[GGA-PBEsol] cubic Ru₂VGe [Fm3̄m]: ρ = 10.25 g/cm³, E_compound − E_competing phases = -34 meV/atom, DOS(EF) = 0.60 per eV per atom
[r²SCAN] monoclinic Mo₃Co₂Si₃ [Pm]: ρ = 8.16 g/cm³, E_compound − E_competing phases = 85 meV/atom, E_coh per atom = 5.39 eV atom⁻¹, DOS(EF) = 0.52 per eV per atom
[GGA-PBEsol] orthorhombic MgNb₂O₄ [Pbcn]: ρ = 5.89 g/cm³, E_compound − E_competing phases = -44 meV/atom
[r²SCAN] trigonal CuBe₃AlO₅ [P3m1]: ρ = 4.10 g/cm³, E_compound − E_competing phases = 5 meV/atom, E_coh per atom = 6.01 eV atom⁻¹
[r2SCAN+U] triclinic Cu₆Ge₅O₁₄(SO₄) [P1]: ρ = 3.41 g/cm³, E_compound − E_competing phases = 111 meV/atom
[r2SCANh] BaCd18Zn17Se36 [I-42m]: ρ = 5.41 g/cm³, E_compound − E_competing phases = 33 meV/atom
[r2SCAN+U] orthorhombic Sc₇W₃O₂₀ [Cmmm]: ρ = 5.54 g/cm³, E_compound − E_competing phases = 51 meV/atom, DOS(EF) = 0.19 per eV per atom
[r2SCAN+rVV10] orthorhombic CuBSe₂ [Pna2₁]: ρ = 5.75 g/cm³, E_coh per atom = 4.15 eV atom⁻¹